[rev-vdW-DF2] reaction Mo(C6H6)(CO)3(g) + 3/2 (CH3)2NNH2(g) → Mo(s) + C6H6(g) + 3/2 HN(CH3)2(g) + 3/2 CO2(g) + 3/2 HCN(g) (remark: this method missed its lab check, putting depositions too far uphill): ZPE-uncorrected reaction energy (electronic energies only) = -0.39 eV, ΔG at 200 °C with each gas at 1 bar = -2.59 eV, ΔG at 300 °C with each gas at 1 bar = -3.01 eV, ΔG at 400 °C with each gas at 1 bar = -3.43 eV
[RPBE//rev-vdW-DF2] reaction CoH(PF3)4(g) + SiH3N(CH3)2(g) → CoSi(s) + 4 PF3(g) + CH3NCH2(g) + 5/2 H2(g) (remark: this method missed its lab check, putting depositions too far uphill): ZPE-uncorrected reaction energy (electronic energies only) = 1.52 eV, ΔG at 200 °C with each gas at 1 bar = -2.75 eV, ΔG at 300 °C with each gas at 1 bar = -3.53 eV, ΔG at 400 °C with each gas at 1 bar = -4.30 eV